Computed values

When gaseous SnCl4(SMe2)⁺ (doublet, in loosely held pieces, cation of: tetrachloro(dimethyl sulfide)tin) is calculated with ωB97X-D3(BJ), the d_min(Sn–Cl) is 2.251 Å and the distance between Sn and S is 4.073 Å.

We ran ωB97X-D3(BJ) on gaseous SnCl3(NiPr2)⁻ (doublet, anion of: trichloro(diisopropylamido)tin) and found that its smallest tin–chlorine internuclear separation (central atom to ligand) is 2.402 Å, its maximum centre-to-ligand Sn–Cl distance is 2.531 Å, its distance between Sn and N is 2.035 Å, its smallest angle subtended at tin by two bonded chlorine atoms is 96 degrees, its θ_max(Cl–Sn–Cl) is 151 degrees and its θ_min(Cl–Sn–N) is 99 degrees.